Computed values

compound & symmetry & functional & result \\
\hline
InHf2GeTe2 & P-3m1 & r2SCAN+rVV10 & K_0 58 GPa \\
Cs2NaTaTe4 & No. 134 & r2SCAN+rVV10 & K_0 16 GPa \\
TaWFeCoGeSi & No. 25 & r²SCAN & enthalpy of formation -0.3 eV per atom \\
karrooite (MgTi2O5) & - & r²SCAN & self-trapped hole (STH) binding energy 0.59 eV; ε_STH − ε_VBM 2.06 eV \\
TlAlW2O8 & No. 164 & r2SCAN+rVV10 & net magnetic moment μ 0.0 Bohr magnetons per atom \\
Al2SiB2 & No. 186 & r²SCAN & ρ 2.73 g/cm3; crystal binding energy relative to isolated atoms 4.87 eV per atom \\
Hf15Ti4C16As4 (0001) surface & No. 164 & r2SCAN+rVV10 & work function Φ 5.8 eV \\
YAu3Zn2 & No. 194 & r²SCAN & enthalpy of formation -0.6 eV per atom \\
MgIr2Al & No. 123 & r²SCAN & enthalpy of formation -0.8 eV per atom \\
Li12Al13O26 (02-21) surface & No. 148 & r²SCAN & surface energy per unit area 1.6 J m⁻² \\
Mg4Zn7O11 (010) surface & No. 9 & r²SCAN & E_vac − E_VBM 5.7 eV \\
La7In3O2 & No. 65 & r²SCAN & G 23 GPa; Young's modulus E 62 GPa \\
FeNbO4 & I41md & r2SCAN+U & G 97 GPa; Young's modulus E 251 GPa \\
Sc2Zr2Mn3Fe3Ru2 & No. 187 & r²SCAN & enthalpy of formation -0.3 eV per atom \\
Gd2RhAg (102) surface & No. 123 & r²SCAN & surface energy per unit area 0.9 J m⁻² \\
CsAuTlIn3 & P4/nmm & r2SCAN+rVV10 & calculated band gap E_g 0.0 eV \\
Ruddlesden-Popper Ba2SnO4 & I4/mmm & r2SCAN+rVV10 & enthalpy of formation -2.7 eV per atom \\
Rb6Mg2O5 & No. 136 & HSE06 & enthalpy of formation -1.4 eV per atom \\
TiGe23N32 & No. 166 & r2SCANh & calculated E_gap with SO coupling 2.91 eV; ρ 6.53 g/cm3; formation energy ΔE_cp relative to the most competing phases 127 meV per atom \\
LaRh & No. 63 & r²SCAN & volume per atom 24 Å³/atom \\
Ru8PdPt & R3m & r²SCAN & K_0 308 GPa \\
Ti8TaW11N20 & No. 99 & r²SCAN & G 211 GPa; Young's modulus E 521 GPa \\
LuO(OH) & No. 38 & HSE06 & calculated band gap E_g 4.7 eV \\
ZrSnO3 & No. 148 & r2SCAN+rVV10 & enthalpy of formation -2.7 eV per atom \\